Calculated properties

| Compound | Space group | System | Method | Total spin moment per cell [μB] | Maximum local spin moment [μB] |
|---|---|---|---|---|---|
| ordered InP0.5As0.5 | P3m1, No. 156 | P_{In} (q = 0) defect (next to 1 As and 3 P), periodic cell with 36 atoms | HSEsol | 0.000 | 0.000 |
| ordered Mg0.25Zn0.75O | P3m1, No. 156 | Cu_{Mg} defect, 1 of 4 replaced | GGA-PBEsol | 0.999 | 0.580 |
| O3-KCrS2 | - | Na_{K} defect, 1 of 7 replaced | GGA-PBEsol | 21 | 2.739 |
| calcite-type ScBO3 | - | Sn_{Sc} defect, 25% Sn doping | GGA-PBE | 0.920 | 0.275 |